Calculations on a neutral oxygen-site vacancy (site 3 of 6) in ordered In0.5Ga0.5AlO3 [Cm] (30-atom cell) with PBE yield an avg. 1NN radial relaxation around the defect (+ outward, − inward) of 0.071 Å and a largest host-atom relaxation distance of 0.845 Å.
With PBEsol, we obtain for a neutral S vacancy in In2CS [P3m1] (36-atom cell) an avg. 1NN radial relaxation around the defect (+ outward, − inward) of -0.150 Å and a largest host-atom relaxation distance of 0.286 Å.